Co₂FeB₂ [P4/mbm, No. 127] by SevenNet-0 (machine-learned potential) → second-order elastic constant C44 126.8 GPa, νH 0.369, polycrystalline longitudinal sound velocity 6.988 km s⁻¹, vt (polycrystal) 3.179 km s⁻¹, Debye temperature (elastic) 521.7 K
Co₂PdSi₂ [P4/mbm, No. 127] by MACE-MPA-0 (machine-learned potential) → second-order elastic constant C44 62.66 GPa, νH 0.346, polycrystalline longitudinal sound velocity 6.002 km s⁻¹, vt (polycrystal) 2.914 km s⁻¹, Debye temperature (elastic) 429.9 K